Compound	Symmetry	System	Method	Mean distance from N to 4 Ge neighbours (for the defect's N, 64-site cell, one k-point) [Å]
diamond-cubic Ge	#227	nitrogen substitutional, at the measured lattice, charge +1, Td symmetry	PBEsol	2.126